Simulation summary

At the r²SCAN+rVV10 level, a vacuum-separated ZrO2 (100) slab containing 6 cation planes and constructed from the nonpolar orthorhombic structure (space group Pbcn) (indexed with a = 5.0 Å, b = 5.6 Å, c = 5.2 Å, coverage of 2 H2O per 29 Å² on each surface) (remark: not checked against measurements; the Pbcn crystal isn't quite a minimum) shows a surface stress along the cell's 5.18 Å edge (positive if tensile) of 3.47 N/m, a surface stress perpendicular to the cell's 5.18 Å edge (positive if tensile) of 5.27 N/m and a magnitude of the shear surface stress along the cell's 5.18 Å edge of 0.00 N/m.
At the r²SCAN+rVV10 level, an isolated slab with 6 metal-atom layers built from bulk P21/c HfO2 in the (100) orientation (2 O replaced by 2 F apiece on each surface per 27 Å² cell) (remark: not checked against measurements) shows a surface stress along the cell's 5.18 Å edge (positive if tensile) of 5.60 N/m, a surface stress perpendicular to the cell's 5.18 Å edge (positive if tensile) of 2.30 N/m and a magnitude of the shear surface stress along the cell's 5.18 Å edge of 0.01 N/m.